Computed values

Crystal; Space group; Case; Theory; Remark; Result
HfZrAg2; P4mm; (110) surface, 7.3 Å film; PBEsol; -; surface energy per unit area 1.7 J/m²
NbCr2Se6; -; neutral Nb_{Cr} in a sheet, 27-atom supercell; mBEEF; doubtful; total magnetic moment per cell 12.88 Bohr magnetons
orthorhombic FrLi2As; Pmmn; (010) facet, 17.6 Å thick film; HSE06; -; calculated Eg^dir 1.033 eV
tetragonal Mg3Zr; P4/mmm; neutral Kr_{i}, supercell size: 48 atoms, chemical potential limit: Zr-rich; rSCAN; doubtful: it includes the strain energy of another functional's geometry; E_f 6.3 eV
orthorhombic La2Au4GaSi3; C222; In_{Si} (4-fold site), 1 out of 9; r2SCAN; -; density of states N(E) averaged over approximately EF ± 0.4 eV 0.331 states/eV per atom
monoclinic CaSn2Br6; C2/m; -; HSE06; doubtful: it includes the strain energy of another functional's geometry; formation energy from the elements -1.3 eV atom⁻¹
tetragonal MgLa5Sc2; I4mm; neutral Mg_{i}, 32-atom supercell; BEEF-vdW; -; density of states N(E) averaged over approximately EF ± 0.4 eV 1.409 states/eV per atom
triclinic Ag3SbF12; P-1; neutral V_{F} (site 1 of 6), 32-atom supercell; HSE06; doubtful; calculated widest DOS gap near the Fermi level EF 1.566 eV
Fe5Al2Si; Fmmm; In substituting for Si, 1 in 4; SevenNet-l3i5 (machine-learned potential); -; ΔE_sub 2.7 eV
rhombohedral CaCu3Si3GeO12; R-3; -; PBEsol+U; -; largest on-site spin moment 0.691 Bohr magnetons
monoclinic ZrSn3S4Se4; C2/m; Br_{S} (next to 2 Sn and 1 Zr), 1 out of 8; r2SCAN; -; ΔE_sub -0.5 eV
tetragonal Ti2CrZn; P4/mmm; Mo_{Ti}, 1 out of 16; r2SCAN+SOC; -; ΔE_sub 0.3 eV